* *CH3CH2I → *CH2CH2I + *H on CH2CHCHCH2*-precovered Mo(110), 1.8 CH2CHCHCH2* nm⁻², cell cross-section 1.12 nm^2: optB88-vdW//rev-vdW-DF2 (remark: the same calculation in rev-vdW-DF2 missed its lab check on clean surfaces' barriers; the layer has a lower arrangement that the search missed; the clean surface's value is doubtful; the saddle is mainly another motion than the bond's breaking; further bonds break past the saddle) change in transition-state energy from the clean surface, with both energies relative to the gas 0.20 eV
* bond cleavage in HCOOH* to yield HCOO* and H* on Rh(211) with an acetylacetonate adlayer of 1.7 ligands nm⁻², 1.78 nm² cell, acac: acetylacetonate: optB88-vdW//rev-vdW-DF2 (remark: the same calculation in rev-vdW-DF2 missed its lab check on clean surfaces' barriers; the clean surface's cell may differ in width) change in transition-state energy from the clean surface, with both energies relative to the gas -0.06 eV